Formula & Case & Method & Remark & Result & lab value \\
\hline
4H-carborundum & P_Si-C_i complex, in its lowest form at each charge & DD-r²SCAN & not checked against measurements & minimum principal component of the elastic dipole tensor, charge state -1, Fermi level at the valence band maximum (positive for expansion) 1.4 eV; middle principal elastic dipole moment at charge -1, Fermi level at VBM (sign convention: positive expands the crystal) 6.8 eV; most positive principal value of the elastic dipole tensor for charge state -1, Fermi level pinned at the VBM (positive for an expansive defect) 36.9 eV & - \\
O diffusion along the coincidence interface of Ru(0001) with Si-terminated 3C-SiC(111) & matched at 4:3 surface cells, rotated by 30°, SiC strained by 1.4% and 1.4% & r²SCAN & this method missed its lab check; an idealized interface & segregation energy, E_seg, with respect to the most stable bulk site in Ru (negative for attraction) -2.78 eV & - \\
amorphous oxide with a metal composition of In:Ga:Zn = 5:1:6 & In atom (neighbours O at 2.04, 2.05, 2.06 and 2.07 Å; nearest metal Zn at 3.10 Å; 4.34 Å from the defect) at an O vacancy with one H 2.7 Å away (charge 0; as H on metal; the missing O was bonded to 1 In and 3 Zn; the metals nearest to the vacant site are Zn at 1.9 Å, Zn at 2.0 Å, In at 2.2 Å, Zn at 2.2 Å and Zn at 3.1 Å) & r²SCAN & a learned potential made the glass; it may ionize in a larger cell; this form is never the stable one in HSE06 & atomic s spin population ρ_s in the PAW sphere 0.009 electrons; p-projected spin density integrated over the atomic PAW sphere 0.003 electrons; d spin density integrated over the atom's PAW sphere 0.000 electrons & - \\
cubic diamond (carbon) & Li_C center, charge +1, spin 1, about C3v symmetry & DD-PBE0 on HSE06 geometries & such values missed their lab check; may be spin-contaminated; not corrected for spin contamination & D_SS 5696 MHz; magnitude of the transverse zero-field splitting from dipolar spin-spin coupling alone 0.00 MHz & - \\
cubic gallium monophosphide & Ni_Ga center, net spin 3 μB at charge 0 and 2 μB at charge -1 & HSE & - & acceptor ionization energy (0/-) 0.34 eV; E_c − ε(0/-) 1.92 eV & GaP (F-43m): defect level above the valence band 500 meV (for Ni, deep acceptor, Ni3+ (d7)), defect level below the conduction band 0.82 eV (for Ni, acceptor, one of two levels) \\
reaction SiH3N(CH3)2* → SiH2N(CH3)2* + H* on Si-terminated PtSi(011) (axes b < a < c) precovered with 3.8 PF3 per nm² & 1.58 nm² cell & rev-vdW-DF2 & this method missed its lab check on clean surfaces' barriers; counts from the reactant's rearranged layer & ΔE_a,app (covered − clean), with gas-phase reference states 0.50 eV & - \\
argutite (germanium(IV) oxide) & N_O center, net spin 0 μB at charge +5 and 1 μB at charge +4, in a metastable form at charge +4 & HISS & it has rearranged away from the named sites; the same atoms are lower as another defect; an unsure charge correction; from an extrapolated curve; such barriers missed their lab check, and real ones can be far lower & classical barrier to electron trapping by the defect in charge state +5, from configuration-coordinate curves 0.00 eV; E_b (Marcus), electron capture, q = +5 0.00 eV; E_b (Marcus), hole capture, q = +4 0.40 eV & - \\
amorphous Al2O3 capped with amorphous HfO2 & O atom (bonded to 3 Al at 1.80 to 1.82 Å; 2.4 Å from the defect's centre; 3.9 Å into the amorphous Al2O3 from the other interface) at an O vacancy (charge 0; 5.1 Å into the amorphous Al2O3 from the interface) in a stack & HSE & one small model of the interface & ground-state O partial charge from intrinsic atomic orbitals -0.90 e & - \\
uncovered (110) surface of SnO2 with the rutile structure & ordered monolayer of the phosphonic acid C6H2F5O3P (R-PO(OH)2 → RPO3H* + H*, R = pentafluorophenyl, H* on a surface anion), 1.86 molecules per nm², 2 per cell & rev-vdW-DF2 & sensitive to the slab's thickness; protons moved, so the layer isn't quite the equation's product & ⟨N_bonds⟩ (molecule–surface) 2 per molecule; mean d(O_mol–Sn_surf) 2.06 Å & - \\
an extra Ir atom in amorphous La2Hf2O7 & charge +1, mean over cells & r²SCAN & not checked against measurements; a learned potential made the glass; a lower path may be missing & activation barrier for moving 10 Å from the ground-state site 2.69 eV & - \\
Si44O66 model of amorphous SiOₓ with x = 1.5 & reaction Si-O + NH3 → Si-NH2 + H-O of one molecule with one Si-O bond, at one 1.64 Å bond picked for a low transition state, with the attacked Si bonded to 3 O and 1 Si, and the leaving O to 2 Si at an angle of 141° to the bond & r²SCAN on r²SCAN+rVV10 geometries & the same calculation in r2SCAN+rVV10 missed its lab check on reaction energies; the glass is a bond-switching model & reaction energy relative to the gas-phase molecule and the pristine glass (negative = exothermic) 0.62 eV & - \\
calcium and molybdenum co-doped ZrO2, antipolar orthorhombic phase (Pbca), at 6.25% and 6.25% of cation sites, respectively & stress-free, one quasi-random Zr28Ca2Mo2O64 cell & r²SCAN+rVV10 & - & volume per cation 33.71 Å^3 & - \\
β-Si3N4(0001) with 6.0 NH2 and 6.0 NH per nm² & reaction Hf-N-H* + TiCl4 → Hf-N-TiCl3* + HCl (next cycle's ligand exchange; following N-H* + HfCl4 → N-HfCl3* + HCl and then N-HfCl3* + NH3 → N-HfCl2(NH2)* + HCl and then N-HfCl2(NH2)* + NH3 → N-HfCl(NH2)2* + HCl and then N-HfCl(NH2)2* + NH3 → N-Hf(NH2)3* + HCl; the grafted Hf is bonded to one N and two NH2 of the surface), 1.50 nm² cell & r²SCAN+rVV10 & the saddle covers only a later part of the step; the saddle may be that of another motion & d(Ti–N) at the TS (bond formed) 1.86 Å; TS bond length of the N–H bond that is cleaved 2.39 Å; TS bond length of the Ti–Cl bond that is cleaved 4.94 Å; lower-bound estimate of the transition structure's imaginary frequency 316 1/cm & - \\
Cl monomer on Pt(100) & - & RPBE & the same calculation in r2SCAN+rVV10 missed its lab check on barriers & activation energy for adatom hopping along the easiest direction 0.287 eV & - \\
Nb in place of Hf at the 180° domain wall on (100) in polar orthorhombic (Pca21) HfO2 & with the tetragonal pattern reversed and the polar layers in register, charge +1, defect at (0, 0, 0) of the non-polar parent's cell, one defect per 51 Å² of wall, wall moving with oxygen crossing the cation plane & r²SCAN+rVV10 & not checked against measurements & energy barrier for moving the defect-free domain wall over the same wall area 0.097 eV & - \\
the aqueous cleavage of the Zr-O bond of Zr(OSiH3)2(OH)-OSiH3 (a cluster model of a silicate of Zr) by acid hydrolysis with H3O⁺ & 3 further explicit waters, etchant at 1 mol/L, hydrolysis & LC-ωPBE-D3(BJ)/SMD//B3LYP-D4 & this method missed its lab check; includes the metal's uptake of water; the metal may hold too few waters; forms with a further bridge, which can be much lower, were left out & ΔG_RC relative to isolated reactants (T = 25 °C) -44.7 kJ/mol; ΔG‡ (Zr–O cleavage, 25 °C, vs. separated reactants) 1.4 kJ/mol; Gibbs free energy of the product complex relative to the separated reactants at 25 °C -12.6 kJ/mol & - \\